Simulation summary

CuCl (Fm-3m) by r²SCAN+rVV10 => density 5.11 g/cm³, energy above competing phases 170 meV/atom, cohesive energy 3.19 eV/atom; vs experiment: CuCl (F-43m): cohesive energy 143 kcal/mol (four-coordinate structure); CuCl (nantokite, F-43m): density 4.136 g/cm³ (298 K)